First-principles data

## ThMgIr4 [No. 216]
r2SCAN meta-GGA results
L* (CIELAB colour): 85
CIELAB red-green coordinate a*: -6
CIELAB b*: 8
C* value in CIELAB color space: 10

## CaSn(BO3)2 [No. 148]
r2SCAN meta-GGA results
average Bader charge of Ca: 1.67 e
average Bader charge of Sn: 2.66 e
average Bader charge of B: 2.42 e
average Bader charge of O: -1.53 e

## K2NpPuSe4 [No. 10]
r²SCAN+rVV10 results
K 3p PDOS per atom integrated over occupied states: 6.0
occupied K 3p band center relative to the valence band maximum: -14.47 eV
Np 6d PDOS per atom integrated over occupied states: 1.9
Np 5f PDOS per atom integrated over occupied states: 4.2
occupied Np 5f band center relative to the valence band maximum: -0.73 eV
Pu 6d PDOS per atom integrated over occupied states: 2.0

## C12H22CdCl2N4S2 [No. 2]
r²SCAN+rVV10 results
modulus of rigidity: 6.6 GPa
elastic modulus (E): 17.5 GPa
transverse contraction ratio: 0.33
calculated density: 1.75 g/cm³
bulk modulus under hydrostatic loading: 13.9 GPa
universal anisotropy index A^U: 3.0